Relaxed structures from a DFT study of Mo on Si's site at the C core of the 90° Shockley partial in SiC (F-43m)

They can include metastable forms and reference structures, such as a clean host or a free molecule. Learned potentials proposed many of the starting structures, and made any amorphous part.

The defect in the dipole's cell (C288MoSi287, charge -2), relaxed in r2SCAN:
576
Lattice="15.0888 -15.1411 0.0158 16.9147 15.1411 -0.0209 0 0 12.3218" pbc="T T T"
C 15.712 -12.926 0.022
Si 17.459 -12.287 0.02
C 12.064 -10.404 0.018
C 17.394 -10.402 0.012
Si 13.841 -9.773 0.016
C 8.448 -7.87 0.018
C 13.824 -7.879 0.01
Si 15.606 -7.252 0.007
Si 10.245 -7.231 0.008
C 15.639 -5.364 0.004
Si 22.66 -4.831 0.008
Si 6.602 -4.694 0.015
Si 12.091 -4.709 0.003
C 27.809 -2.875 0.036
C 6.526 -2.802 0.011
C 12.194 -2.821 0
Si 2.873 -2.196 0.02
Si 14.032 -2.195 0
C 2.619 -0.309 0.042
C 14.296 -0.312 0.001
C 29.333 -0.323 0.004
Si 0.812 0.322 0.02
Si 27.494 0.284 0.044
Si 6.055 0.359 0.022
C 16.286 2.213 -0.006
C 27.275 2.19 0.015
Si 23.567 2.762 0.031
Si 29.048 2.836 0.007
Si 12.831 2.899 -0.003
C 18.162 4.733 -0.003
C 23.563 4.695 0.008
C 12.871 4.767 0.002
Si 19.96 5.348 0
Si 25.365 5.345 0.008
Si 14.634 5.381 -0.001
C 9.339 7.239 -0.009
C 14.636 7.261 0.004
C 19.972 7.251 0.001
Si 11.1 7.862 0.014
Si 16.402 7.891 0
Si 21.76 7.886 0.006
C 11.068 9.729 0.036
C 16.361 9.779 0.002
C 21.732 9.79 0
Si 12.808 10.388 0.016
Si 18.126 10.41 -0.001
C 18.029 12.299 -0.003
Si 14.445 12.929 0.005
Si 24.397 -2.405 0.063
C 24.436 -0.587 0.107
Si 10.918 0.498 0.137
Si 8.821 0.503 1.167
C 20.033 -10.371 1.532
C 16.487 -7.888 1.548
C 21.774 -7.889 1.534
Si 18.255 -7.256 1.543
Si 23.546 -7.294 1.545
C 18.277 -5.38 1.542
C 23.532 -5.449 1.549
C 12.967 -5.345 1.549
Si 20.049 -4.768 1.541
Si 9.368 -4.658 1.512
Si 14.77 -4.724 1.545
C 20.121 -2.897 1.535
C 14.876 -2.835 1.545
C 9.409 -2.731 1.451
Si 21.893 -2.3 1.549
Si 16.693 -2.202 1.536
Si 11.339 -2.149 1.526
C 22.147 -0.458 1.518
C 16.94 -0.318 1.522
Si 18.777 0.301 1.494
Si 30.177 0.317 1.546
C 3.264 2.227 1.542
C 13.653 2.223 1.537
C 18.975 2.195 1.521
C 8.454 2.317 1.467
Si 20.818 2.787 1.522
Si 4.986 2.901 1.521
Si 10.207 2.946 1.524
Si 15.434 2.851 1.535
C 15.5 4.741 1.538
C 20.86 4.702 1.534
C 26.283 4.716 1.546
C 10.224 4.795 1.535
Si 6.7 5.398 1.507
Si 11.993 5.386 1.539
Si 17.282 5.367 1.536
C 11.988 7.25 1.548
C 17.293 7.261 1.539
C 22.673 7.252 1.547
Si 13.746 7.884 1.543
Si 19.075 7.889 1.539
C 13.707 9.762 1.548
C 19.041 9.788 1.54
Si 15.457 10.405 1.542
Si 20.822 10.43 1.539
C 15.364 12.29 1.538
Si 17.104 12.934 1.536
C 16.896 14.825 1.534
C 13.059 -12.927 1.565
Si 14.817 -12.293 1.563
C 14.743 -10.403 1.556
Si 11.152 -9.776 1.56
Si 16.507 -9.772 1.552
C 11.142 -7.866 1.552
Si 7.548 -7.228 1.561
Si 12.935 -7.241 1.552
C 7.55 -5.294 1.551
Si 25.272 -4.797 1.604
C 3.825 -2.813 1.563
Si 26.928 -2.221 1.594
Si 5.611 -2.145 1.574
C 26.739 -0.378 1.59
C 5.34 -0.258 1.619
C 11.76 -0.297 1.588
Si 3.484 0.342 1.573
Si 13.506 0.33 1.556
C 24.498 2.222 1.585
Si 26.332 2.79 1.563
Si 22.667 5.322 1.556
C 25.215 -2.92 1.66
Mo 24.325 0.159 1.76
C 9.096 -0.277 2.895
Si 8.602 -2.104 3.024
Si 21.382 0.239 3.005
Si 7.584 2.945 3.016
C 7.584 4.799 3.042
C 15.72 -12.925 3.104
Si 17.468 -12.287 3.102
C 12.069 -10.402 3.1
C 17.398 -10.404 3.092
Si 13.844 -9.771 3.096
Si 19.151 -9.763 3.083
C 8.447 -7.875 3.1
C 13.827 -7.879 3.091
C 19.128 -7.894 3.082
Si 15.607 -7.251 3.088
Si 20.892 -7.281 3.078
Si 10.241 -7.222 3.088
C 15.64 -5.365 3.085
C 20.893 -5.43 3.081
C 10.257 -5.297 3.075
Si 22.658 -4.856 3.088
Si 12.08 -4.699 3.088
Si 17.424 -4.734 3.081
Si 6.653 -4.637 3.097
C 22.652 -3.044 3.089
C 17.524 -2.851 3.077
C 27.842 -2.889 3.107
C 12.162 -2.802 3.096
C 6.645 -2.669 3.097
Si 2.867 -2.198 3.097
Si 14.023 -2.188 3.088
Si 19.314 -2.226 3.071
C 2.63 -0.307 3.098
C 14.298 -0.307 3.107
C 19.547 -0.343 3.057
C 29.372 -0.319 3.095
Si 0.829 0.323 3.089
Si 10.872 0.348 3.09
Si 16.106 0.322 3.078
Si 27.531 0.296 3.064
C 21.685 2.144 3.076
C 11.02 2.239 3.058
C 16.292 2.213 3.071
C 27.288 2.198 3.099
C 5.827 2.349 3.073
Si 23.56 2.731 3.141
Si 18.098 2.837 3.063
Si 29.056 2.841 3.087
Si 12.797 2.856 3.072
C 12.851 4.739 3.077
C 18.166 4.735 3.071
C 23.565 4.676 3.113
Si 25.366 5.337 3.088
Si 9.347 5.399 3.07
Si 14.624 5.367 3.077
Si 19.966 5.352 3.073
C 9.34 7.251 3.076
C 14.629 7.251 3.081
C 19.981 7.263 3.077
Si 11.104 7.862 3.088
Si 16.398 7.886 3.079
Si 21.775 7.902 3.082
C 11.082 9.72 3.105
C 16.358 9.774 3.08
C 21.763 9.829 3.078
Si 12.821 10.381 3.091
Si 18.123 10.408 3.079
C 18.025 12.298 3.076
Si 14.467 12.931 3.081
Si 6.018 0.498 3.221
Si 24.323 -2.345 3.279
C 23.8 -0.602 3.862
Si 8.112 0.508 4.253
C 22.273 -0.52 4.437
Si 14.82 -12.294 4.647
C 14.743 -10.404 4.638
C 20.033 -10.367 4.633
Si 11.155 -9.774 4.638
Si 16.508 -9.771 4.633
C 11.141 -7.867 4.629
C 16.488 -7.887 4.628
C 21.778 -7.886 4.618
Si 18.256 -7.255 4.623
Si 23.548 -7.288 4.633
Si 7.546 -7.23 4.638
Si 12.935 -7.243 4.628
C 18.278 -5.381 4.622
C 23.545 -5.438 4.638
C 7.549 -5.298 4.637
C 12.967 -5.349 4.624
Si 20.05 -4.772 4.618
Si 9.364 -4.661 4.626
Si 14.77 -4.727 4.624
C 20.115 -2.906 4.617
C 3.808 -2.832 4.632
C 14.877 -2.841 4.622
C 9.401 -2.733 4.622
Si 21.883 -2.34 4.608
Si 26.966 -2.266 4.64
Si 16.688 -2.203 4.615
Si 5.576 -2.146 4.635
C 26.769 -0.375 4.597
C 16.93 -0.318 4.615
Si 13.441 0.341 4.642
Si 18.735 0.31 4.589
Si 30.203 0.317 4.623
C 3.258 2.228 4.632
C 13.642 2.224 4.616
C 18.957 2.203 4.605
C 8.443 2.318 4.551
Si 15.431 2.848 4.611
Si 20.789 2.809 4.598
Si 26.354 2.812 4.644
Si 4.983 2.907 4.625
Si 10.201 2.9 4.597
C 15.498 4.739 4.616
C 20.849 4.716 4.615
C 26.286 4.719 4.629
C 10.22 4.766 4.605
Si 22.657 5.334 4.633
Si 6.702 5.397 4.593
Si 11.988 5.374 4.618
Si 17.281 5.364 4.613
C 11.986 7.242 4.626
C 17.291 7.257 4.618
C 22.668 7.257 4.625
Si 13.747 7.874 4.622
Si 19.073 7.884 4.618
C 13.713 9.748 4.626
C 19.037 9.78 4.618
Si 15.461 10.4 4.623
Si 20.815 10.421 4.617
C 15.373 12.287 4.621
Si 17.114 12.933 4.62
C 16.925 14.826 4.621
C 13.06 -12.928 4.652
Si 25.302 -4.828 4.672
C 25.292 -2.989 4.72
Si 11.296 -2.152 4.652
C 5.167 -0.283 4.689
C 11.577 -0.267 4.693
Si 3.423 0.334 4.658
C 24.574 2.131 4.715
Si 25.002 0.235 4.952
C 7.828 -0.284 5.965
Si 21.475 0.246 6.023
Si 19.318 -2.223 6.143
Si 8.322 -2.138 6.097
C 19.605 -0.342 6.094
Si 16.091 0.324 6.146
Si 27.571 0.263 6.129
C 21.688 2.152 6.12
C 5.878 2.254 6.15
Si 18.088 2.84 6.145
Si 7.593 2.93 6.104
C 7.583 4.785 6.127
Si 9.349 5.383 6.145
C 15.72 -12.925 6.19
Si 17.465 -12.284 6.184
C 12.058 -10.411 6.181
C 17.399 -10.397 6.174
Si 13.839 -9.775 6.178
Si 19.151 -9.743 6.165
C 8.443 -7.878 6.18
C 13.822 -7.881 6.172
C 19.136 -7.872 6.163
Si 15.605 -7.252 6.169
Si 20.906 -7.257 6.158
Si 10.24 -7.238 6.168
C 15.638 -5.365 6.166
C 20.923 -5.387 6.161
C 10.269 -5.326 6.154
Si 22.698 -4.791 6.173
Si 6.601 -4.694 6.176
Si 12.088 -4.712 6.164
Si 17.423 -4.733 6.16
C 22.751 -2.912 6.17
C 27.847 -2.914 6.182
C 6.525 -2.803 6.173
C 12.191 -2.823 6.162
C 17.523 -2.847 6.157
Si 2.877 -2.197 6.184
Si 14.028 -2.196 6.161
C 2.629 -0.309 6.212
C 14.291 -0.312 6.161
C 29.374 -0.335 6.163
Si 0.829 0.323 6.193
Si 6.055 0.359 6.184
C 16.283 2.214 6.153
C 27.276 2.162 6.185
C 11.077 2.344 6.152
Si 23.544 2.751 6.194
Si 29.05 2.833 6.173
Si 12.831 2.899 6.156
C 18.159 4.734 6.155
C 23.553 4.682 6.175
C 12.871 4.766 6.159
Si 25.353 5.333 6.165
Si 14.634 5.38 6.159
Si 19.957 5.35 6.156
C 9.342 7.234 6.152
C 14.636 7.259 6.164
C 19.97 7.252 6.16
Si 11.106 7.848 6.172
Si 16.402 7.888 6.161
Si 21.759 7.886 6.163
C 11.083 9.706 6.197
C 16.362 9.776 6.164
C 21.731 9.79 6.159
Si 12.825 10.359 6.168
Si 18.128 10.408 6.161
C 18.033 12.297 6.162
Si 14.471 12.912 6.162
Si 24.522 -2.321 6.297
Si 10.919 0.497 6.298
C 25.069 -0.505 6.763
Si 8.821 0.501 7.328
C 26.586 -0.491 7.524
C 9.408 -2.733 7.613
C 22.132 -0.387 7.609
C 8.454 2.315 7.628
C 13.059 -12.933 7.728
Si 14.818 -12.294 7.726
C 14.741 -10.405 7.717
C 20.034 -10.37 7.694
Si 11.131 -9.802 7.719
Si 16.507 -9.77 7.713
C 11.129 -7.885 7.712
C 16.489 -7.886 7.708
C 21.775 -7.889 7.695
Si 12.927 -7.251 7.713
Si 18.258 -7.251 7.703
Si 23.546 -7.301 7.704
Si 7.545 -7.229 7.721
C 23.539 -5.457 7.708
C 12.961 -5.352 7.71
C 18.284 -5.372 7.7
C 7.549 -5.296 7.712
Si 20.058 -4.756 7.698
Si 9.366 -4.66 7.673
Si 14.765 -4.727 7.705
C 20.135 -2.875 7.687
C 3.825 -2.814 7.726
C 14.87 -2.837 7.706
Si 21.908 -2.277 7.689
Si 26.957 -2.328 7.725
Si 11.337 -2.15 7.687
Si 16.685 -2.203 7.696
Si 5.612 -2.146 7.736
C 16.927 -0.317 7.683
Si 3.488 0.342 7.74
Si 13.505 0.33 7.719
Si 18.75 0.309 7.65
Si 30.174 0.313 7.707
C 3.267 2.227 7.705
C 13.653 2.223 7.699
C 18.962 2.199 7.681
Si 26.267 2.726 7.716
Si 20.797 2.799 7.679
Si 4.988 2.902 7.683
Si 10.207 2.943 7.684
Si 15.433 2.851 7.697
C 15.5 4.741 7.7
C 20.851 4.708 7.695
C 26.245 4.668 7.704
C 10.225 4.791 7.696
Si 22.656 5.33 7.714
Si 6.7 5.397 7.668
Si 11.995 5.378 7.7
Si 17.282 5.367 7.698
C 11.991 7.239 7.71
C 17.292 7.26 7.702
C 22.668 7.255 7.705
Si 13.748 7.876 7.707
Si 19.074 7.888 7.701
C 13.71 9.754 7.715
C 19.041 9.786 7.703
Si 15.46 10.398 7.706
Si 20.821 10.429 7.701
C 15.367 12.283 7.705
Si 17.107 12.931 7.702
C 16.892 14.822 7.703
Si 25.288 -4.846 7.768
C 25.259 -3.008 7.842
C 5.342 -0.258 7.783
C 11.76 -0.298 7.751
C 24.375 2.109 7.784
Si 23.88 0.23 7.954
C 9.096 -0.277 9.056
Si 19.15 -9.763 9.244
C 19.128 -7.893 9.242
Si 15.604 -7.255 9.247
Si 20.891 -7.28 9.237
Si 10.237 -7.227 9.249
C 15.638 -5.367 9.244
C 20.894 -5.426 9.237
C 10.255 -5.301 9.235
Si 22.66 -4.858 9.237
Si 12.078 -4.702 9.249
Si 17.422 -4.734 9.239
C 22.661 -3.036 9.221
C 17.523 -2.85 9.233
Si 19.311 -2.226 9.225
Si 8.602 -2.105 9.185
C 19.537 -0.338 9.206
C 29.273 -0.333 9.208
Si 16.105 0.322 9.245
Si 21.332 0.258 9.159
Si 27.396 0.266 9.176
C 11.021 2.238 9.22
C 16.291 2.213 9.236
C 21.661 2.152 9.241
C 27.246 2.167 9.237
C 5.828 2.348 9.234
Si 18.096 2.837 9.23
Si 29.034 2.821 9.237
Si 7.584 2.943 9.177
Si 12.798 2.855 9.235
C 12.851 4.737 9.241
C 18.165 4.734 9.236
C 7.583 4.795 9.202
Si 25.353 5.332 9.247
Si 9.347 5.393 9.23
Si 14.624 5.366 9.241
Si 19.964 5.351 9.239
C 9.339 7.243 9.236
C 14.628 7.251 9.248
C 19.98 7.262 9.24
Si 16.397 7.884 9.244
Si 21.773 7.904 9.244
C 16.357 9.773 9.247
C 21.763 9.83 9.239
Si 18.122 10.406 9.243
C 18.023 12.296 9.241
Si 14.452 12.92 9.239
C 15.72 -12.926 9.265
Si 17.468 -12.287 9.263
C 12.052 -10.419 9.258
C 17.397 -10.404 9.253
Si 13.834 -9.78 9.255
C 8.443 -7.879 9.259
C 13.821 -7.887 9.251
Si 6.653 -4.637 9.258
C 27.831 -2.894 9.282
C 12.161 -2.804 9.257
C 6.646 -2.67 9.258
Si 2.865 -2.199 9.261
Si 14.022 -2.189 9.25
C 2.625 -0.308 9.262
C 14.298 -0.308 9.271
Si 0.821 0.323 9.254
Si 10.872 0.348 9.252
Si 23.528 2.769 9.308
C 23.547 4.691 9.272
Si 11.108 7.842 9.254
C 11.087 9.69 9.274
Si 12.817 10.366 9.26
Si 24.342 -2.358 9.366
Si 6.02 0.498 9.384
C 23.826 -0.523 9.722
Si 8.113 0.508 10.415
C 22.306 -0.527 10.523
Si 21.885 -2.352 10.744
C 8.444 2.318 10.712
C 13.042 -12.933 10.799
Si 14.81 -12.3 10.801
C 14.737 -10.409 10.796
C 20.03 -10.37 10.793
Si 11.153 -9.775 10.799
Si 16.504 -9.775 10.792
C 11.141 -7.868 10.789
C 16.484 -7.89 10.788
C 21.773 -7.892 10.777
Si 18.253 -7.258 10.783
Si 23.543 -7.296 10.789
Si 7.546 -7.228 10.8
Si 12.934 -7.244 10.789
C 12.968 -5.35 10.784
C 18.275 -5.382 10.78
C 23.53 -5.448 10.791
C 7.55 -5.298 10.797
Si 20.046 -4.775 10.775
Si 25.286 -4.84 10.819
Si 9.365 -4.661 10.786
Si 14.771 -4.727 10.785
C 25.249 -2.998 10.847
C 20.114 -2.903 10.764
C 3.808 -2.832 10.793
C 14.88 -2.841 10.782
C 9.402 -2.733 10.783
Si 26.923 -2.257 10.815
Si 11.296 -2.152 10.814
Si 16.693 -2.204 10.777
Si 5.576 -2.147 10.796
C 26.698 -0.36 10.775
C 5.166 -0.284 10.85
C 16.94 -0.319 10.778
Si 3.422 0.333 10.818
Si 13.442 0.341 10.806
Si 18.749 0.308 10.763
Si 30.135 0.313 10.772
C 3.257 2.226 10.792
C 13.642 2.224 10.779
C 18.959 2.201 10.773
C 24.556 2.162 10.837
Si 15.431 2.847 10.775
Si 20.791 2.803 10.779
Si 26.344 2.818 10.801
Si 4.982 2.906 10.786
Si 10.201 2.9 10.759
C 15.498 4.738 10.779
C 20.85 4.713 10.783
C 26.284 4.722 10.785
C 10.22 4.766 10.767
Si 22.654 5.345 10.798
Si 6.7 5.393 10.753
Si 11.988 5.373 10.784
Si 17.282 5.363 10.778
C 11.986 7.24 10.795
C 17.292 7.257 10.782
C 22.667 7.264 10.787
Si 13.744 7.878 10.79
Si 19.073 7.884 10.782
C 13.705 9.757 10.799
C 19.038 9.78 10.78
Si 15.454 10.404 10.787
Si 20.816 10.42 10.779
C 15.358 12.293 10.785
Si 17.101 12.934 10.78
C 16.883 14.826 10.767
C 11.578 -0.267 10.855
Si 24.911 0.287 10.919
C 7.828 -0.284 12.126
Si 21.565 0.222 12.237
Si 19.145 -9.75 12.325
C 19.127 -7.883 12.323
Si 20.893 -7.273 12.318
C 20.897 -5.414 12.32
C 10.272 -5.322 12.315
Si 17.424 -4.735 12.322
C 22.668 -2.986 12.319
C 17.529 -2.849 12.317
Si 19.33 -2.226 12.307
Si 8.323 -2.137 12.258
C 19.641 -0.349 12.256
Si 16.1 0.323 12.31
C 21.719 2.139 12.292
C 5.878 2.254 12.31
C 11.077 2.345 12.314
Si 18.092 2.837 12.312
Si 7.593 2.931 12.265
C 7.582 4.786 12.288
Si 9.348 5.386 12.306
